First-principles data

compound, space group, system, functional, remark, result
Mg3CdTe4, P-43m, "Bi on Mg's site, an ordered alloy", DD-RSH-CAM, -, "distance from the Bi atom to its nearest neighbour, Te (charge +2) 2.93 Å; displacement of the Bi atom from the lattice site (charge +2) 0.01 Å; distance from the Bi atom to its nearest neighbour, Te (charge 0) 3.00 Å; displacement of the Bi atom from the lattice site (charge 0) 0.78 Å; distance from the Bi atom to its nearest neighbour, Te (charge -1) 3.03 Å; displacement of the Bi atom from the lattice site (charge -1) 1.06 Å"
Bi single atom on a free-standing 1H-WS2 monolayer with a single O-for-S substitution in the top S layer, -, -, HSE06+rVV10 on r2SCAN+rVV10 geometries, not checked against measurements; assumes that the spin changes freely, barrier to pass through the sheet from where it lands (from above) 8.26 eV; barrier to pass through the sheet from where it lands (from below) 8.14 eV
RP-structured Ba4Zr3O10, -, "(001) film at -2% biaxial strain, space group Cmce, the ideal Ruddlesden-Popper cell's axes a ≤ b, single domain at 0 K and fixed strain", DFT-PBEsol, not checked against measurements; the Ruddlesden-Popper cell can't hold tilts that may lower it, mean static permittivity 36.0; static permittivity normal to the film 31.5; static permittivity along a 38.2; static permittivity along b 38.2; static permittivity along c 31.5
rutile (TiO2), -, "titanium-site rhenium, charge 0, spin 3/2, about D2h symmetry, nucleus: Ti with 6 O at 1.93 to 1.99 Å, 3.57 Å from the atom with the most spin, mean of 4 alike", PBEsol on HSE06 geometries, "hardly checked against measurements for such a metal; the orbital term is left out, and may be large", axial ⁴⁷Ti hyperfine coupling b (A∥ = a + 2b) -0.31 MHz
"Si(OH)3-NHSiH3 + H3PO4 reaction in water (Si–N bond breaking, silicon nitride cluster model)", -, "6 added explicit waters, c(etchant) = 1 mol/L, along the associative path", PBE0-D3(BJ)/SMD//B3LYP-D4, this method missed its lab check; the change with temperature is unreliable; ωB97M-V's Si-N barriers are far below those from measured etch rates, "log10 of the Eyring rate per bond in s⁻¹ (80 °C, 1 mol/L of etchant) 5.5; log10 of the Eyring rate per bond in s⁻¹ (160 °C, 1 mol/L of etchant) 4.8"
Li on Ti's site in amorphous TiSi, -, mean over sites, DFT (r2SCAN), a learned potential made the glass, Bader charge of Li 0.85 e; Bader volume of Li 3.3 Å³; magnetic moment of Li 0 μB; distance from Li to its nearest atom 2.54 Å
α-cristobalite SiO2(101) slab carrying 4.9 OCH3 per nm² of surface, -, "surface C atom (bonded to 3 H, and to N of the adsorbate; 2.1 Å above the adsorbate-free surface's top heavy atom) beside reacted SiMe3(NMe2) (split into C3H9Si (on O) and C3H9N (with CH3 from the slab, with no bond to the surface)), areal coverage of 0.61 per square nanometer", r2SCAN on r2SCAN+rVV10 geometries, other products may be lower, "Bader charge of C (ground state) 0.53 e; Bader charge of C (with the core hole, counting its charge) -0.75 e"
"single Ni atom adsorbed at an A-type, square-microfaceted step of Pt(111)", -, -, transition-state theory on PBEsol, "the same calculation in r2SCAN+rVV10 missed its lab check on barriers; the prefactor is assumed, and may be tenfold off", rate per path of descending the step by exchange (25 °C) 80000 s⁻¹; rate per path of descending the step by exchange (100 °C) 2.7e+06 s⁻¹; rate per path of descending the step by exchange (250 °C) 1.4e+08 s⁻¹; rate per path of descending the step by exchange (400 °C) 1.3e+09 s⁻¹
gas-phase reaction Hf(CH3O)3Cp + SiH(OSiH3)3 → HfH(CH3O)3 + Si(OSiH3)3(cyclo[CHCHCHCHCH]), -, second reactant: a molecular model of a hydride; surface modeled: silica, ωB97X-D3(BJ), "another of the model's groups binds in the highest saddle, which may lie too low", "activation entropy at 298 K and 1 bar (from separated reactants, singlet path) -230.5 J/(mol K); zero-point contribution to the activation enthalpy (from separated reactants, singlet path) 5.3 kJ/mol"
In-Zn-O in the amorphous phase (In:Zn at. ratio 2:1), -, "O atom (bonded to 3 In at 2.06 to 2.13 Å), melt-quench model no. 8, without defects", DFT (r2SCAN), such values missed their lab check; a learned potential made the glass, quadrupole coupling C_Q of ¹⁷O 3.84 MHz; field-gradient asymmetry η 0.33
InAlP2 (P-4m2) with Be on 12.5% of the In sites (1.4×10²¹ cm⁻³), -, "ordered alloy, periodic array of neutral dopants, at the undoped r2SCAN lattice, no spin-orbit coupling", TASK on r2SCAN geometries, not checked against measurements; the band edge that is followed isn't the host's outermost in this method, calculated band gap of the undoped host 2.574 eV
ligand redistribution WH(CH3)5(g) + AlH3(g) → WH2(CH3)4(g) + AlH2(CH3)(g), -, -, ωB97M-V//ωB97X-D3(BJ), not checked against measurements, reaction enthalpy at 298 K -52.6 kJ/mol; Gibbs energy of reaction at 100 °C and 1 bar -66.4 kJ/mol; Gibbs energy of reaction at 200 °C and 1 bar -69.5 kJ/mol; Gibbs energy of reaction at 300 °C and 1 bar -72.5 kJ/mol; Gibbs energy of reaction at 400 °C and 1 bar -75.4 kJ/mol
baddeleyite (ZrO2), -, "complex of zirconium-site silicon and oxygen-site nitrogen, lowest formation energy configuration for each q", DD-r2SCAN, not checked against measurements, "lowest principal value of the elastic dipole (positive if it expands the crystal) (charge -1, Fermi level at the valence band top) -3.8 eV; middle principal value of the elastic dipole (positive if it expands the crystal) (charge -1, Fermi level at the valence band top) 4.1 eV; highest principal value of the elastic dipole (positive if it expands the crystal) (charge -1, Fermi level at the valence band top) 10.7 eV"
clean (100) facet of the cubic polymorph of TaN (distorted structure), -, "C atom (bonded to 3 H and Si; one of 3 alike) of intact adsorbed SiMe3(OMe), areal coverage of 0.65 per square nanometer", r2SCAN+rVV10, "the thin slab distorts; the surface is metastable, as it has a lower form; at best metastable, as a reacted form is lower", bond length C-H 1.09 Å; bond length C-Si 1.87 Å; height above the adsorbate-free surface's top heavy atom 4.3 Å
elementary step Si3H8* ⟶ SiH3SiH2* + SiH3* on CoSi2(111) (Si termination) precovered with 3.6 CO/nm², -, 1.12 nm² of surface per periodic cell, optB88-vdW//rev-vdW-DF2, not checked against measurements; an adsorbed state may be short-lived, reaction energy (each species adsorbed separately) -0.68 eV
a-InGaZnO4 with 6.9 surface OH sites per nm², -, "band of the antisymmetric deformation of CH3 bonded to C (4 modes per cell) at the reacting site after the step O-AlMe(OiPr)* + H2O → O-Al(OH)(OiPr)* + CH4 (earlier: AlMe2(OiPr) monomer binds at O-H and loses Me as CH4), cell covering 1.2 square nanometres", r2SCAN+rVV10, "not checked against measurements; one small patch, and a learned potential made the glass; the product may have lower forms", "infrared intensity (per cell, field normal to the surface) 6.6 km/mol"
"aqueous oxidation of the Ge-Ge bond of GeH2-Ge on an edge of a ten-atom cage cut from germanium and capped with H, as on a (100) face (a cluster model of germanium) by H2O2", -, "single-step oxidation in 1 M etchant, 3 extra water molecules treated explicitly", ωB97M-V/C-PCM//B3LYP-D4, "this method missed its lab check; probably too high, as this functional overestimates saddles with a long O-O bond", "Gibbs energy of the transition state relative to the separated reactants (2 Ge-O bonds form, Ge-Ge breaks, O-O breaks and H transfer, 25 °C) 179.8 kJ/mol"
interstitial oxygen close to the interface between HfO2 and GaN(0001), -, "0.3 Å into the GaN from interface 1, the Ga face, (0001), of GaN against HfO2, bonded to 1 Ga + 1 N at charge 0, bonded to 1 Ga + 2 Hf at charge -2", DFT (r2SCAN), one site in one model; the defect moves or rebonds away from this site; its depth differs with its charge; the same calculation in HSE06 missed its lab check, transition level above valence band of GaN (0/-2) 0.54 eV
InP, P63mc, "wurtzite structure, in tension along [0001], other stresses relaxed", DFT (r2SCAN), -, true tensile stress (at 15% tensile strain) 12.6 GPa; true tensile stress (at 16% tensile strain) 12.6 GPa; true tensile stress (at 17.5% tensile strain) 12.5 GPa; true tensile stress (at 20% tensile strain) 11.3 GPa
clean (0001) surface of hexagonal La2O3, -, "surface O atom (bonded to 4 La; 0.8 Å below the adsorbate-free surface's top heavy atom) beside intact adsorbed acetic acid, areal coverage of 0.83 per square nanometer", r2SCAN on r2SCAN+rVV10 geometries, "at best metastable, as a reacted form is lower", Bader charge of O (ground state) -1.36 e
clean copper (100) surface, -, "reaction WCl5 → WCl4* + Cl* (dissociative adsorption), cell cross-section 1.01 nm² parallel to the surface", transition-state theory on RPBE//r2SCAN+rVV10, r2SCAN+rVV10 missed its lab check on barriers, "log10 of the rate constant of crossing the barrier in s⁻¹ (from the adsorbed state, 100 °C) 10.1; log10 of the rate constant of crossing the barrier in s⁻¹ (from the adsorbed state, 200 °C) 10.7; log10 of the rate constant of crossing the barrier in s⁻¹ (from the adsorbed state, 300 °C) 11.1; log10 of the rate constant of crossing the barrier in s⁻¹ (from the adsorbed state, 400 °C) 11.4"
reaction Ir(EtCp)(chd)* → Ir(chd)* + (EtCp)* on Ir(111) precovered with 5.6 CO per nm², -, "1.61 nm² cell, chd: 1,3-cyclohexadiene", optB88-vdW//rev-vdW-DF2, the same calculation in rev-vdW-DF2 missed its lab check on clean surfaces' barriers; DFT didn't follow the whole path; the saddle is mainly another motion than the bond's breaking; the clean surface's value is doubtful, "energy of the transition state less that on the clean surface, both relative to the gas 0.17 eV"
Ru(C6H6)(tmm) adsorbed on Ru(0001) precovered with 10.1 H per nm², -, "1.59 nm² cell, tmm: trimethylenemethane", rev-vdW-DF2, the search may have missed a lower arrangement of the layer, shortest bond from adsorbate C to surface Ru 2.32 Å; longest Ru-C bond length within the adsorbate 2.29 Å; longest C-C bond length within the adsorbate 1.47 Å
pristine aluminum (111) substrate, -, "C atom (in C12H10Co2O6; bonded to H, C and 2 Co) of reacted dicobalt hexacarbonyl tert-butylacetylene (rearranged), areal coverage of 0.91 per square nanometer", PBEsol ΔSCF on r2SCAN+rVV10 geometries, "not checked against measurements; other products may be lower; a charge-transfer final state, so the main line may lie higher", "core-level C 1s binding-energy shift (relative to C bonded to H, C and 2 Co in gaseous CCTBA, after adding the adsorbate-free surface's work function) -2.11 eV"